Zr6N (space group No. 162); DFT (r2SCAN); lattice constant a 5.684 Å; lattice constant c 5.182 Å; density 6.428 g/cm³; mean distance to the nearest neighbour 2.258 Å; mean distance from Zr to its nearest neighbour 2.258 Å
TiW2NbO8 (space group No. 25), Pd substituting for W (PdW) (site 2 of 2), 1/4 substitution; DFT (PBEsol); substitution energy 0.04 eV
Hf2Ni4ZnAl (space group No. 164); DFT (PBEsol) (remark: without LO-TO splitting); highest zone-center phonon frequency 365 cm-1
Rb2LaBiSe4 (space group No. 10), Ge substituting for Bi (GeBi), 1/4 substitution; DFT (LDA) (remark: doubtful: the moment doesn't fit the electron count, so bands are partly filled on this k-mesh); net spin moment of the cell 0.556 μB; largest spin moment on one atom 0.075 μB
Ga7As6Sb (space group No. 119); AM05; calculated widest gap near the Fermi level 0.286 eV; calculated gap between filled and empty levels 0.286 eV
Ir2Rh (001) (space group No. 71), 12.1 Å slab; HISS (remark: doubtful: it includes the strain energy of another functional's geometry); surface energy 3.72 J/m2
Mn2GeI6 (space group No. 162), neutral Mn monovacancy (VMn), 27-atom supercell, referenced to the pure elements; r²SCAN+rVV10 (remark: not the ground state); formation energy 3.01 eV
Zr2Ti2N3 (001) (space group No. 12), 10.2 Å slab; hybrid DFT (HSE06); work function 3.50 eV
Zr5Pb3Te (space group P63/mcm), Ti substituting for Zr (8-fold site), 1 in 20; DFT (PBEsol); substitution energy 0.67 eV
BaPt3As (space group Cmcm), (100) surface, 12.7 Å film; DFT (PBEsol); density of states within about 0.2 eV of the Fermi level 0.398 states/eV per atom
FeNi2 (space group No. 63); MACE-MPA-0 (machine-learned potential); lowest optical phonon at the zone centre (negative if imaginary) 150.2 cm⁻¹
Sc3TaNb2C6 (010) (space group No. 12), 4.8 Å slab; PBEsol+DMFT; largest lasting moment of a d shell in the paramagnet 0.096 μB; largest instantaneous moment of a d shell 1.675 μB; mass enhancement of the quasiparticles 1.036
MgZn2P2 (11-20) (space group No. 164), 7.8 Å slab; hybrid DFT (HSE06); electron affinity 3.37 eV
Nb2Te (space group P4/nmm); r²SCAN+SOC; density of states within about 0.4 eV of the Fermi level 0.621 states/eV per atom
Ni3Au2CuSn6 (space group P-3m1), (10-10) surface, 7.0 Å film; DFT (LDA); work function 4.28 eV
ordered In0.4Ga0.6Sb (space group No. 22), Se substituting for Sb (SeSb) (next to 4 In and 2 Sb), 1/15 substitution; DFT (LDA) (remark: doubtful: it includes the strain energy of another functional's geometry); substitution energy -0.59 eV
Cs2TiSb2 (space group No. 72), neutral Cs monovacancy (VCs), 30 atoms per supercell; TM; calculated widest gap near the Fermi level 0.228 eV; calculated gap between filled and empty levels 0.000 eV
KTlS (space group No. 11); r²SCAN+SOC; hole mass (harmonic mean over directions) 0.955 m_e
Ta4NiAl (space group No. 124), neutral Ta monovacancy (VTa), 24 atoms per supercell; PBEsol+DMFT; largest lasting moment of a d shell in the paramagnet 0.050 μB; largest instantaneous moment of a d shell 1.086 μB
La2Pt3PdSn2 (space group No. 156); rev-vdW-DF2; density of states within about 0.4 eV of the Fermi level 0.601 states/eV per atom
ZnTe (zinc telluride) (space group No. 216), Cl substituting for Te (ClTe), 3.7% Cl doping; DFT (r2SCAN); lattice constant a 6.115 Å; mean distance from the doped site to its 4 nearest neighbours 2.656 Å; change in volume per atom 0.076 %
Ruddlesden-Popper K3Ni2F7, Se substituting for F (SeF) (site 3 of 3), 1/14 substitution; PBEsol+DMFT (remark: not the ground state); largest lasting moment of a d shell in the paramagnet 1.936 μB; largest instantaneous moment of a d shell 1.952 μB
Au4CuSn3 (space group P-6m2), neutral Cu-on-Sn antisite (site 2 of 2), 32-atom cell, from the pure elements; r²SCAN+SOC (remark: doubtful: it includes the strain energy of another functional's geometry); formation energy 0.80 eV
MnPSe4 (space group No. 12), two-dimensional (2D) nanosheet, layer number N = 1; GAM; work function 5.04 eV